{"formula": "β-Si₃N₄", "case": "nitrogen vacancy (VN), charge state +1, at the N site with 3 Si neighbors at 1.73 Å", "xc": "r²SCAN", "remark": "such values missed their lab check", "initial-state N 1s core-level binding-energy shift relative to the perfect crystal, averaged over 2 atoms 2.8 Å from the defect center (3rd highest value among 3 site types at that distance) [eV]": 0.62, "ΔEB(N 1s) relative to the perfect crystal (initial state, mean of 6 atoms 2.8 Å from the defect centre, 2nd highest value among 3 kinds of site there) [eV]": 0.76, "initial-state N 1s core-level binding energy shift relative to pristine bulk, averaged over 3 atoms at 2.8 Å from the defect center (highest value among 3 inequivalent site types at that distance) [eV]": 0.85}